Calculated properties

quadruple perovskite SmCu3Fe4O12 by r²SCAN+U -> formation enthalpy -1.57 eV/atom
Y6In2BO in Fm-3m, #225 by r2SCAN meta-GGA -> ħω_p (intraband, unscreened) 2.30 eV, position of the lowest plasmon resonance 8.83 eV, onset of interband transitions 0.72 eV, solar absorptance of an opaque sample 51 %, T_lum (film thickness 10 nm) 23 %, average imaginary part of the interband relative permittivity (800–2500 nm) 16
Na2Ti(BO3)2 in C2/m, #12 by r²SCAN + spin-orbit coupling -> spin splitting ΔEVB 0.00 meV, valence-band linear Rashba/Dresselhaus spin-splitting coefficient 0.00 eV Å, conduction-electron spin splitting 0.00 meV, spin-splitting coefficient α for conduction electrons 0.00 eV Å
Ba2Pd3AuGa4 in P-4m2, #115 by r2SCAN meta-GGA -> elastic stiffness constant C11 105 GPa, elastic stiffness constant C12 50.8 GPa, elastic stiffness constant C13 65.7 GPa, elastic stiffness constant C33 90.6 GPa, elastic stiffness constant C44 25.5 GPa, elastic stiffness constant C66 3.3 GPa
Ca4AgIn3 in P4/mmm, #123 by r2SCAN meta-GGA -> absorptive part of the interband relative permittivity at 3 eV 7.3, absorptive part of the interband relative permittivity at 5 eV 3.9
ScRuIn2 in Cmcm by r2SCAN meta-GGA -> optical absorption per unit volume of a small spherical particle in water between 400 and 700 nm 11 μm²/μm³, optical absorption per unit volume of a small spherical particle in water between 700 and 1350 nm 4.6 μm²/μm³
C9H6Cu3O9 in P2_1/m, #11 by r²SCAN+rVV10 -> μ0M 0.13 T
Sb in Pmma by r²SCAN+rVV10 -> absorptive part of the interband relative permittivity at 3 eV 5.8, absorptive part of the interband relative permittivity at 5 eV 2.5
layered perovskite potassium tetrafluoronickelate(II) by HSE06 hybrid DFT -> highest Ni on-site moment magnitude within atom-centered spheres 1.75 Bohr magnetons; vs measured: ordered moment = 2 μB (K2NiF4 type, for Ni)
K2MgSnBr6 in P2_1/c, #14 by r²SCAN+rVV10 -> EFG Vzz (K) -0.76 ×10²¹ V/m², K quadrupolar asymmetry parameter ηQ 0.33, absolute value of the nuclear quadrupole coupling constant of potassium 1.11 MHz, highest pure quadrupole resonance frequency of potassium 0.564 MHz, EFG Vzz (Mg) 0.197 ×10²¹ V/m², Mg quadrupolar asymmetry parameter ηQ 0.88
RbK2CrO4 in Fmm2, #42 by HSE06 hybrid DFT -> theoretical direct band gap 2.63 eV
CsCO2N5 in C2/c, #15 by r2SCAN meta-GGA -> G-modulus 6.4 GPa, elastic modulus 16.7 GPa, Poisson ratio 0.32, mass per unit volume 2.90 g/cc, bulk modulus (K) 15.2 GPa, AU 2.8
Tl2Ag2HfTe4 in C2/m, #12 by r²SCAN+rVV10 -> splitting of the top two valence bands 0.17 eV
Sc2Co3Ru in R-3m, #166 by r2SCAN meta-GGA -> Sc atomic magnetic moment μ(Sc) -0.37 Bohr magnetons, Co atomic magnetic moment μ(Co) 1.71 Bohr magnetons, Ru atomic magnetic moment μ(Ru) 0.90 Bohr magnetons
CaAlNpO6 in P-31c, #163 by r2SCAN meta-GGA -> conduction-band effective mass 28.00 m0
MoFePt6 in P4/mmm by r2SCAN meta-GGA -> log-log slope of magnetic moment versus volume 1.05, bulk modulus (K) 259 GPa
YMg2Au in F-43m by r2SCAN meta-GGA -> density of states at the Fermi level 0.41 per eV per atom
TaNbCrFe in P4mm, #99 by r2SCAN meta-GGA -> volume per atom 14.6 Å3/atom
C7H4Cu2N6 in P2_12_12_1, #19 by r²SCAN+rVV10 -> energy above the ground-state hull 278 meV per atom, cohesive energy 5.13 eV/atom, mass per unit volume 2.47 g/cc
Zn2NBr in Pna2_1, #33 by r2SCAN meta-GGA -> G-modulus 24.3 GPa, elastic modulus 62.8 GPa, Poisson ratio 0.29, mass per unit volume 5.17 g/cc, bulk modulus (K) 48.6 GPa, AU 0.77
Co5Rh in Amm2 by r2SCAN meta-GGA -> average QTAIM atomic volume of Co 10.7 Å³, average QTAIM atomic volume of Rh 14.4 Å³
CuAsO2 in P-1 by r²SCAN+rVV10 -> volume per atom 13.6 Å3/atom
Mg2VRh5B2 in P4/mbm by r2SCAN meta-GGA (remark: metallic, and in good metals electrons carry most of the heat) -> Pugh's ductility index (B/G) 2.15, longitudinal wave speed cL 6.36 km s⁻¹, transverse sound velocity 3.41 km s⁻¹, vm 3.80 km s⁻¹, Debye temperature 485 K, minimum lattice thermal conductivity 1.3 W/mK
Sc3VO7 in C222_1, #20 by r2SCAN meta-GGA -> c-axis electron effective mass 1.1 m0, electron effective mass along b 3.8 m0, conduction-band effective mass along a 4.8 m0